Formula & Symmetry & System & Theory & Vacuum work function [eV] \\
\hline
Li2Tm3Ge3 & Cmcm & (001) surface, ending in TmGe over Tm & r²SCAN & 3.30 \\
Y3Ir2PdSn3 & P-62m & (11-21) surface, ending in 2 Ir over 2 Y & r²SCAN & 3.83 \\
cubic ScAg₂Al & Fm3̄m & (111) surface plane, outermost layer half a plane of Ag, subsurface Sc & r²SCAN & 3.54 \\
monoclinic La₂MgCo & C2/m & (201̄) surface plane, outermost layer La, subsurface Mg & r²SCAN & 2.81 \\
alpha′-Ag₃In & - & (110) surface plane, outermost layer AgIn, subsurface 2 Ag & r²SCAN & 4.21 \\
monoclinic ScPd₂Zn₂ & C2/m & (110) surface plane, outermost layer half a plane of Sc, subsurface Zn & r²SCAN & 3.15 \\
tetragonal TbCo₄B₄ & P4₂/nmc & (001) surface plane, outermost layer Tb, subsurface 2 Co & r²SCAN & 2.33 \\
tetragonal Zr₅AlSn₂ & I4/mcm & (110) surface plane, outermost layer Zr₂Sn₂, subsurface 2 Zr & r²SCAN & 4.14 \\
tetragonal Mg₂Rh & I4/mmm & (001) surface plane, outermost layer Mg, subsurface Rh & r²SCAN & 3.16 \\
Cr2TiS4 & C2/m & (001) surface, ending in Cr over S & r²SCAN & 3.74 \\
cubic BaRh₂ & Fd3̄m & (100) surface plane, outermost layer half a plane of Rh, subsurface Ba & r²SCAN & 2.73 \\
orthorhombic Sr₃Rh₈B₆ & Fmmm & (111) surface plane, outermost layer B, subsurface Sr & r²SCAN & 3.24 \\
cubic ThMg₂ & Fd3̄m & (110) surface plane, outermost layer ThMg, subsurface Mg & r²SCAN & 3.52 \\
trigonal Fe₂Si (diiron silicide) & P3̄m1 & (0001) surface plane, outermost layer Si, subsurface Fe & r²SCAN & 4.64 \\
hexagonal Sc₆MnSb₂ & P6̄2m & (101̄0) surface plane, outermost layer Sc, subsurface Sb & r²SCAN & 3.41 \\
rhombohedral Fe₂Co₂Ge & R3̄m & (101̄1) surface plane, outermost layer half a plane of Ge, subsurface Fe & r²SCAN & 4.47 \\
tetragonal Ba₄Sc₃O₁₀ & I4/mmm & (103) surface plane, outermost layer ScO, subsurface O & r²SCAN & 4.53 \\
PdIn & Pm-3m & (100) surface, ending in Pd over In & r²SCAN & 4.64 \\
tetragonal HfVSi & P4/nmm & (001) surface plane, outermost layer Hf, subsurface Si & r²SCAN & 2.94 \\
monoclinic MnNbS₅ & P2₁/m & (100) surface plane, outermost layer S, subsurface S, S and Nb & r²SCAN+rVV10 & 4.88 \\
boron carbide (B₁₃C₂) & - & (0001) surface plane, outermost layer half a plane of B, subsurface 3 B & r²SCAN & 5.26 \\
monoclinic Ni₇Si₈ & P2/m & (100) surface plane, outermost layer half a plane of Ni, subsurface Ni and Si & r²SCAN & 4.69 \\
monoclinic Co₃In₂O₈ & C2/m & (110) surface plane, outermost layer O, subsurface O and In & r²SCAN & 5.41 \\
orthorhombic La₂Pt₃Ge & Pmm2 & (010) surface plane, outermost layer LaPtGe, subsurface LaPt₂ & r²SCAN & 3.77 \\